DFT results

rhombohedral SnRu₄Si₃ (space group R3, #146) by PET-OMAD-S (machine-learned potential) => energy of formation -0.48 eV per atom
SiGe5Sb8 (space group Pm) by PBEsol => energy of formation 0.30 eV per atom
hexagonal GaNiTi (space group P6̄2m, #189) by r2SCAN => energy of formation -0.59 eV per atom
orthorhombic HfAl₂PbO₆ (space group Imm2, #44) by MACE-MPA-0 (machine-learned potential) => energy of formation -2.75 eV per atom
AlBAs2 (space group P-3m1) by PET-OMAD-S (machine-learned potential) (remark: doubtful: it includes the strain energy of another functional's geometry) => energy of formation 0.18 eV per atom
Zr3Sn3N8 (space group Imm2) by PBE => energy of formation -0.55 eV per atom
monoclinic VCdCu₅O₆ (space group Cc, #9) by PBE+U => energy of formation -1.15 eV per atom
tetragonal Bi₂SnS₂Te₂ (space group I4̄m2, #119) by PBE => energy of formation -0.13 eV per atom
trigonal Ge₂S₃Se (space group P3m1, #156) by PBE+D3(BJ) => energy of formation -0.31 eV per atom
rhombohedral MgPbS₂ (space group R3̄m, #166) by PBEsol+D3(BJ) => energy of formation -1.09 eV per atom
Ge7C (space group Cm) by PBEsol => energy of formation 0.33 eV per atom
hexagonal vanadium(II) selenide (space group P6₃/mmc, #194) by PBE (remark: not the ground state; doubtful) => energy of formation -0.50 eV per atom
orthorhombic Al₆NP₅ (space group C222, #21) by SevenNet-0 (machine-learned potential) => energy of formation -0.67 eV per atom
trigonal W₂Ta₂S₇Se (space group P3m1, #156) by PBE+D3(BJ) => energy of formation -1.01 eV per atom
Zn2SSe (space group P-4m2) by PBEsol => energy of formation -0.73 eV per atom
GeIn2Sb2Te7 (space group P3m1) by BLYP (remark: doubtful: it includes the strain energy of another functional's geometry) => energy of formation -0.10 eV per atom